optB88-vdW//r2SCAN+rVV10 gives the reaction N-H* + SiMe3(NMe2) → N-SiMe3* + HNMe2 (SiMe3(NMe2) = (dimethylamino)trimethylsilane) on SiO2(101) (α-cristobalite, NH2 coverage 4.9 nm⁻²) (lateral cell area: 1.63 nm²) (remark: r2SCAN+rVV10 missed its lab check on barriers; the slab has a lower form; the surface is metastable, as it has a lower form) an E_a from the adsorbed state of 1.31 eV and an E_TS relative to the separated reactants of 0.49 eV. r2SCAN+rVV10 with PBEsol's Born charges and ε∞ gives rutile TiO2 with 1 Ti replaced by Hf in a supercell of 8 formula units ((110) thin film strained to match SnO2 in plane, Cm phase, a ≤ b in the ideal rutile setting, single-domain state at 0 K, clamped (constant strain)) (remark: this method missed its lab check; functionals give different space groups; for one orientation of the dopants; the cell is polar, so this may be a frozen ferroelectric's response; undoped rutile TiO2 comes out much too soft) a mean static dielectric constant ε_0 of 107, a static dielectric constant ε_s normal to the film plane of 108, a static dielectric constant along a of 81.4, a static relative permittivity along the b axis of 81.4 and a c-axis static dielectric constant of 158. B2GP-PLYP-D3(BJ)//ωB97X-D3(BJ) gives gaseous FeCl (name: iron monochloride) (remark: the quartet is spin-contaminated, so the true gap may differ much; a ground state's spin is unsure) an E_el(quartet) − E_el(sextet) of 0.32 eV. HSE06//r2SCAN+rVV10 gives the reaction OH(surface) + 1/2 F2(g) → F(surface) + 1/2 O2(g) + 1/2 H2(g) on m-HfO2(001) with 7.6 bridging OH nm⁻², after F substitution of 3.8 OH nm⁻² (lateral cell area of 1.05 nm²) (remark: not checked against measurements) a mean energy change of the reaction on going from zero to this coverage of -0.76 eV. RPBE gives an ordered alloy with Ga on 1 of 4 Al sites in AlN (P63mc) (wurtzite structure, neutral Al3GaN4 cell of symmetry P3m1, Ga fills whole (0001) planes, in tension along [0001], other stresses relaxed) a true tensile stress at 14.1% strain of 32.7 GPa, a true tensile stress at 14.6% strain of 32.7 GPa, a true tensile stress at 15% strain of 32.5 GPa, a true tensile stress at 15.6% strain of 32.1 GPa, a true tensile stress at 16.2% strain of 31.5 GPa and a true tensile stress at 17.5% strain of 28.5 GPa. transition-state theory on HSE06-D3(BJ)//r2SCAN+rVV10 gives the reaction [C2H3O2]* + MoO2Br2 → Br* + [C2H3O2]MoO2Br* at a full inhibitor layer of acetic acid (bound by AcOH + OH* → C2H3O2* + H2O; 5.4 per nm²) on a-Al2O3 (7.2 OH/nm²) (cell footprint 1.11 nm², gas pressure set to 10 Pa) (remark: not checked against measurements; from a constrained structure, not a true saddle; one patch of a glass that a learned potential made; the reference layer relaxed to a lower form; the slab has a lower form; with estimated vibrations) a log10 k_fwd (k_fwd in s⁻¹, adsorbed reactant) at 400 °C of 2.2. r2SCAN-D4/SMD//B3LYP-D4 predicts that aqueous-phase Si–O bond cleavage by H2O in the Si(OH)3-OGe(OH)3 model cluster for the oxide of SiGe (neat H₂O, 3 added explicit H₂O, associative route other than the lowest-lying one located) (remark: this method missed its lab check) has a Δ‡G at 25 °C (greatest increase from the reactants or any preceding local minimum) of 67.6 kJ mol⁻¹. HSE06 ΔSCF on r2SCAN geometries gives a vacancy of Ti in anatase TiO2 (I41/amd) (charge -4, atom: Ti with 6 O at 1.80 to 2.17 Å, 2.9 Å from the defect) (remark: such values missed their lab check, which had only other elements) a change in titanium 2p binding energy from its perfect-crystal value of -0.88 eV. r2SCAN predicts that rhombohedral InGaZnO4 (R3m) with Sn substituting for 11.1% of the Ga (1.4×10²¹ dopants per cm³) (Ga and Zn occupying separate layers, ordered neutral dopants, lattice vectors from the r2SCAN-relaxed undoped crystal) (remark: not checked against measurements) has an average relative change in lattice parameter for an unconstrained cell of 0.553 %, a relative c-axis expansion expected on cell optimization of 0.380 %, a lattice strain perpendicular to the c axis upon cell relaxation of 0.639 %, a Δa/a per unit doping concentration of 4.06 Å^3 and a calculated strain-induced band-gap shift (dopant lattice strain only) of -0.060 eV. optB88-vdW//rev-vdW-DF2 predicts that the (10-11) surface plane of hexagonal Pd2Si (P-62m) (outer planes as cut: Si/Pd/Pd/Pd at depths of 0.0/0.2/0.7/1.0 Å) (remark: not checked against measurements) has a WF of 4.92 eV. As measured, Pd2Si (P-62m) has a work function of 5.1 eV (approximate mid-value of reported values). RPBE predicts that O grain-boundary diffusion in the Σ = 11 (113)[1-10] symmetric tilt GB of FCC Cu (remark: the same calculation in r2SCAN missed its lab check) has a Q along [1-10] (formation + migration) of 0.59 eV, a Q along [33-2] (formation + migration) of 0.74 eV, an activation energy difference relative to bulk diffusion, along the easiest direction of 0.13 eV and an activation enthalpy of s·δ·D_gb relative to volume diffusion, lowest-energy direction of -0.44 eV. RPA+rSE@PBEsol//r2SCAN+rVV10 predicts that SiCl4 adsorbate on a hydroxylated monoclinic ZrO2(-111) surface with a bridging OH coverage of 4.5 per nm² (non-dissociative adsorption, θ = 0.75 nm⁻²) (remark: not checked against measurements; partly dissociated, with a bond stretched by over 18%; a bond of the surface opens) has an electronic adsorption energy ΔE_ads, exothermic negative of -2.01 eV. RPBE//rev-vdW-DF2 predicts that atomic Cl adsorbed on Co(0001) (remark: the same calculation in rev-vdW-DF2 missed its lab check on binding energies) has a G_ads (harmonic), 10 Pa, 200 °C of -2.18 eV, a G_ads (harmonic), 10 Pa, 300 °C of -1.97 eV and a G_ads (harmonic), 10 Pa, 400 °C of -1.77 eV. r2SCAN+rVV10 gives the reaction Mo(cht)(CO)3 → Mo(cht)(CO)2* + CO* (Mo(cht)(CO)3 = tricarbonyl(cycloheptatriene)molybdenum) at a full inhibitor layer of acetic acid (bound by AcOH → C2H3O2* + ½ H2; 7.4 per nm²), less one molecule per cell, on bare W(110) surface (lateral cell area: 1.48 nm²) (remark: not checked against measurements) a ΔE_rxn (separated reactants → adsorbed products) of -0.70 eV. r2SCAN gives an O atom (bonded to 1 In, 1 Ga and 1 Zn; 2.83 Å from the defect) at interstitial H (charge +1; as a hydroxyl; nearest metals Ga at 2.4 Å, In at 2.6 Å, In at 2.7 Å, In at 2.8 Å and In at 3.1 Å) in amorphous oxide with a metal composition of In:Ga:Zn = 2:1:3 (remark: not checked against measurements; a learned potential made the glass; without the cell's charged background, about 0.2 eV higher per unit of positive charge; with the core hole its sign may differ) an initial-state O 1s core-level binding energy shift relative to the O average in the defect-free film of 0.26 eV and a defect-induced initial-state shift in the O 1s binding energy of the same atom of 0.10 eV. B3LYP-D4/C-PCM with no outer waters predicts that [AlF3(OH)]− in water (T-4 geometry, singlet spin state) has a max. harmonic vib. freq. of 3843 cm-1.